pristine molybdenum (110) substrate, surface Mo atom (bonded to 10 Mo, and to Cl of the adsorbate; 0.1 Å above the adsorbate-free surface's top heavy atom; one of 3 alike) beside reacted ClF3 (split into Cl (on Mo) and 3 × F (on Mo)), coverage 0.89 per nm²
functional: r2SCAN+rVV10
remark: other products may be lower
shortest bond length Mo-Mo: 2.54 Å
longest bond length Mo-Mo: 3.19 Å
bond length Mo-Cl (to the adsorbate): 2.50 Å